* bixbyite indium oxide, Mn_{In}, charge 0, spin 2, on the In site with 6 O at a mean 2.19 Å, about C2 symmetry, nucleus: In with 6 O at 2.14 to 2.25 Å, 3.39 Å from the atom with the most spin, mean of 2 alike: r2SCAN on HSE06 geometries CQ(¹¹⁵In) -125 MHz, Voronoi atomic spin population ρ 0.003 electrons